Calculated properties

We ran HSE06 on stannite Cu$_2$ZnSiTe$_4$ (I$\bar{4}$2m) (temperature: 300) and found that its lattice thermal conductivity in its best direction at 300 K by the Boltzmann equation in HSE06 is 7.75 W/(m K), its mean lattice thermal conductivity with one isotope of each element at 300 K by the Boltzmann equation in HSE06 is 7.37 W/(m K), its share of the heat-carrying phonons' scattering that is by four-phonon collisions at 300 K by the Boltzmann equation in HSE06 is 15.0 %, its free path beyond which half of the heat is carried at 300 K by the Boltzmann equation in HSE06 is 127.0 nm, its lattice thermal conductivity along a at 300 K by the Boltzmann equation in HSE06 is 7.75 W/(m K) and its lattice thermal conductivity along b at 300 K by the Boltzmann equation in HSE06 is 7.75 W/(m K). When a (100) slab of L10 TiGa is calculated with r2SCAN, the work function is 4.49 eV.